Calculated properties

Task: estimate the r2SCAN meta-GGA result for C4NbZr3 in No. 65.
Answer: absorption cross section per particle volume (C_abs/V) for a small sphere immersed in water, 400 to 700 nm 11 μm²/μm³ and absorption cross section per particle volume (C_abs/V) for a small sphere immersed in water, 700 to 1350 nm 10 μm²/μm³

Task: estimate the r2SCAN meta-GGA result for CeIrAlH2 in P63/mmc.
Answer: absorption cross section per particle volume (C_abs/V) for a small sphere immersed in water, 400 to 700 nm 20 μm²/μm³ and absorption cross section per particle volume (C_abs/V) for a small sphere immersed in water, 700 to 1350 nm 8.7 μm²/μm³

Task: estimate the r2SCAN meta-GGA result for Mg4Pd15Te in P4/mmm.
Answer: absorption cross section per particle volume (C_abs/V) for a small sphere immersed in water, 400 to 700 nm 16 μm²/μm³ and absorption cross section per particle volume (C_abs/V) for a small sphere immersed in water, 700 to 1350 nm 5.0 μm²/μm³

Task: estimate the r2SCAN meta-GGA result for AlIn5Mg6 in No. 71.
Answer: absorption cross section per particle volume (C_abs/V) for a small sphere immersed in water, 400 to 700 nm 5.3 μm²/μm³ and absorption cross section per particle volume (C_abs/V) for a small sphere immersed in water, 700 to 1350 nm 3.0 μm²/μm³